{"compound": "Ta2Nb2V3N7", "space_group": "C2/m", "method": "PBEsol", "ΔEf [eV/atom]": -1.17}
{"compound": "Co3Al", "space_group": "P-3m1", "method": "PBE", "volume [A^3/atom]": 11.6}